DD-PBE0 on HSE06 geometries predicts that B on C's site next to Si on C's site in 4H-SiC in P63mc (4H polytype, charge 0, spin 1/2, on the quasi-cubic site of C and the quasi-cubic site of C, about C1 symmetry, nucleus: Si with 3 C at 1.87 to 1.88 Å and 1 Si at 2.20 Å, 4.91 Å from the atom with the most spin) has a net spin on the atom (in its Voronoi cell) of 0.060 electrons.
RPBE//r²SCAN+rVV10 gives the reaction Cu(acac)2 → Cu(acac)* + acac* (dissociative adsorption) on bare Co(0001) surface (0.84 nm² cell) (remark: not checked against measurements; a bond of the adsorbed molecule has already changed) an adsorption energy before reaction (negative if bound) of 0.66 eV.